Within optB88-vdW, B4V3 (space group #71) is found to have a DOS within ~0.2 eV of E_F of 0.429 states/eV per atom.
TaWC2 (space group R-3m) was studied in LAK, where its DOS within ~0.2 eV of E_F equals 0.347 states/eV per atom and its mean Fermi speed equals 7.907 10⁵ m/s.
Si6TaTiV (space group #3) was studied in SCAN, where its DOS within ~0.2 eV of E_F equals 0.274 states/eV per atom.
Within PBE+D3(BJ), BiNbSe4 (space group #187) is found to have a DOS within ~0.2 eV of E_F of 0.846 states/eV per atom.
Co2FePd4 (space group #166) was studied in DFT (PBEsol), where its DOS within ~0.2 eV of E_F equals 1.024 states/eV per atom, its near-E_F spin polarization equals -71.20 % and its maximum site-projected spin moment equals 2.869 Bohr magnetons.
PdFePt2Ni4 (space group Pmmm) was studied in r2SCAN meta-GGA, where its DOS within ~0.2 eV of E_F equals 0.827 states/eV per atom, its near-E_F spin polarization equals -61.63 % and its maximum site-projected spin moment equals 3.270 Bohr magnetons.
Within DFT (PBE), Se4TaZr (space group #10) is found to have a DOS within ~0.2 eV of E_F of 0.380 states/eV per atom.
Within DFT (PBE), Ti3InN4 (space group Pm-3m) is found to have a DOS within ~0.2 eV of E_F of 0.504 states/eV per atom.
Within SCAN, SnSe (space group P63/mmc) is found to have a DOS within ~0.2 eV of E_F of 0.155 states/eV per atom and a mean Fermi speed of 5.892 10⁵ m/s.
Within DFT-LDA, MoS3SeTa (space group #156) is found to have a DOS within ~0.2 eV of E_F of 0.419 states/eV per atom.
Within DFT (PBEsol), IrRu (space group #166) is found to have a DOS within ~0.2 eV of E_F of 0.891 states/eV per atom and a mean Fermi speed of 7.050 10⁵ m/s.
AlCu (space group #166) (-2% biaxial strain in the (0001) plane) was studied in r2SCAN meta-GGA, where its DOS within ~0.2 eV of E_F equals 0.303 states/eV per atom and its mean Fermi speed equals 8.988 10⁵ m/s.